Simulation summary

rock salt ytterbium monoxide, no spin by PBE => mass per unit volume 11.23 g cm⁻³, cohesive energy per atom 5.24 eV/atom, density of states at the Fermi level 0.59 per eV per atom
Bi1 Ce1 Pd1 (F-43m, no. 216) by r2SCAN => mass per unit volume 9.36 g cm⁻³, decomposition energy (negative if stable) -87 meV atom⁻¹, cohesive energy per atom 4.48 eV/atom
Au5 S2 Se1 (C2/m, no. 12) by r²SCAN+D4 => mass per unit volume 9.83 g cm⁻³, decomposition energy (negative if stable) 25 meV atom⁻¹
B3 Ir1 W3 (Cmcm, no. 63) by r2SCAN => mass per unit volume 16.66 g cm⁻³, decomposition energy (negative if stable) 55 meV atom⁻¹, cohesive energy per atom 7.41 eV/atom, density of states at the Fermi level 0.47 per eV per atom
Cu1 S4 Ta2 (Pmc21, no. 26) by r²SCAN+rVV10 => mass per unit volume 7.34 g cm⁻³, decomposition energy (negative if stable) -6 meV atom⁻¹, cohesive energy per atom 5.83 eV/atom, density of states at the Fermi level 0.29 per eV per atom
CsCl-type SmHg by PBE => mass per unit volume 10.69 g cm⁻³, decomposition energy (negative if stable) -157 meV atom⁻¹, density of states at the Fermi level 1.40 per eV per atom
In1 Lu1 S2 (R-3m, no. 166) by r2SCAN => mass per unit volume 5.98 g cm⁻³, decomposition energy (negative if stable) 52 meV atom⁻¹, cohesive energy per atom 4.74 eV/atom
Mo2Ni3Si (R-3m) by r2SCAN => mass per unit volume 9.12 g cm⁻³, decomposition energy (negative if stable) -60 meV atom⁻¹, cohesive energy per atom 5.33 eV/atom, density of states at the Fermi level 0.64 per eV per atom
Rb2CrCl4 (rubidium tetrachlorochromate(II)) (Cmce, no. 64) by r²SCAN+U => mass per unit volume 2.92 g cm⁻³, decomposition energy (negative if stable) -24 meV atom⁻¹; vs measured: Rb2CrCl4 (phase not stated): density 2.91 g/cm³
Mn2 Na1 O4 (Pnma, no. 62) by r2SCAN => mass per unit volume 4.66 g cm⁻³, decomposition energy (negative if stable) -14 meV atom⁻¹, cohesive energy per atom 4.79 eV/atom
F6 K2 Mn1 Pd1 (P21/c, no. 14) by r²SCAN+U => mass per unit volume 3.95 g cm⁻³, decomposition energy (negative if stable) 48 meV atom⁻¹
H2 Pt1 Rb2 (I4/mmm, no. 139) by r2SCAN => mass per unit volume 5.26 g cm⁻³, decomposition energy (negative if stable) 16 meV atom⁻¹, cohesive energy per atom 2.73 eV/atom
ThTaN3 (Imma) by r2SCAN => mass per unit volume 11.55 g cm⁻³, cohesive energy per atom 7.34 eV/atom
hexagonal Laves phase ScFe2 (P63/mmc, no. 194) by r2SCAN => mass per unit volume 5.93 g cm⁻³, decomposition energy (negative if stable) 18 meV atom⁻¹, cohesive energy per atom 4.60 eV/atom, density of states at the Fermi level 0.69 per eV per atom
Sn3Se4 (I-43d) by PBE => mass per unit volume 6.40 g cm⁻³, decomposition energy (negative if stable) 110 meV atom⁻¹, cohesive energy per atom 3.14 eV/atom, density of states at the Fermi level 0.54 per eV per atom
Al2 C2 Gd3 N2 (R-3m, no. 166) by r2SCAN => mass per unit volume 7.59 g cm⁻³, decomposition energy (negative if stable) -20 meV atom⁻¹, cohesive energy per atom 5.93 eV/atom, density of states at the Fermi level 0.14 per eV per atom
ThMn2Ni2Cu (P6/mmm) by PBE => mass per unit volume 9.46 g cm⁻³, decomposition energy (negative if stable) 105 meV atom⁻¹, cohesive energy per atom 4.66 eV/atom, density of states at the Fermi level 0.63 per eV per atom
Sr2BiTaO6 (I4/m) by r2SCAN => mass per unit volume 7.42 g cm⁻³, decomposition energy (negative if stable) 67 meV atom⁻¹, cohesive energy per atom 5.82 eV/atom
BaGe (barium monogermanide) (Cmcm, no. 63) by r2SCAN => mass per unit volume 5.27 g cm⁻³, decomposition energy (negative if stable) -30 meV atom⁻¹, cohesive energy per atom 3.67 eV/atom, density of states at the Fermi level 0.23 per eV per atom
MoRuGe (Pnma) by r2SCAN => mass per unit volume 10.08 g cm⁻³, decomposition energy (negative if stable) 121 meV atom⁻¹, cohesive energy per atom 5.35 eV/atom, density of states at the Fermi level 0.61 per eV per atom
Li5Cu2O7(O2)3 (P1) by PBE => mass per unit volume 2.81 g cm⁻³, decomposition energy (negative if stable) 76 meV atom⁻¹, cohesive energy per atom 3.60 eV/atom, density of states at the Fermi level 0.35 per eV per atom
TaOI2 (C2/m) by PBE => mass per unit volume 5.95 g cm⁻³, decomposition energy (negative if stable) -14 meV atom⁻¹, cohesive energy per atom 4.79 eV/atom
C2 Mn1 U1 (Pnma, no. 62) by r²SCAN+rVV10 => mass per unit volume 11.31 g cm⁻³, decomposition energy (negative if stable) 39 meV atom⁻¹, cohesive energy per atom 6.41 eV/atom, density of states at the Fermi level 0.66 per eV per atom
K4Li2Y3H11 (I4mm) by PBE => mass per unit volume 2.16 g cm⁻³, decomposition energy (negative if stable) 37 meV atom⁻¹, cohesive energy per atom 2.64 eV/atom, density of states at the Fermi level 0.12 per eV per atom